DFT results

In the lab, unstrained SiC (α (mainly 6H), P63mc) shows a band gap of 2.86 eV (298 K). According to PBE0@PBE, 14H-SiC (space group P3m1, #156) (under biaxial strain of +1% in the (0001) plane) has a theoretical energy gap of 3.3 eV.

According to PBEsol, Ir3Ni5Ge2Si6 (space group Pm) (+2% biaxial strain in the (001) plane) has a theoretical energy gap of 0.0 eV.

At the HSE06 level, AlIn<sub>3</sub>As<sub>4</sub> (space group P-43m, #215) (sheared by +4.5% between the [110] and [001] axes) (remark: doubtful: the step to a band edge, which was taken from another method's bands, may not hold here) shows a theoretical energy gap of 0.6 eV.

According to GW (G₀W₀@LDA), Al<sub>3</sub>As<sub>2</sub>Sb (space group P3m1, #156) (sheared by +3% between the [11-20] and [1-100] axes) has a theoretical energy gap of 0.9 eV.